## β-Mg₃As₂
r2SCAN results
energy above hull (E_hull): 31 meV per atom
energy of cohesion: 2.94 eV/atom
ρ: 3.49 g/cm3
measured: Mg3As2 (phase not stated): density = 3.15 g/cm³ (298 K)

## LiPdRhO₄ in Imma
HSE06 results
computed band-gap energy: 1.59 eV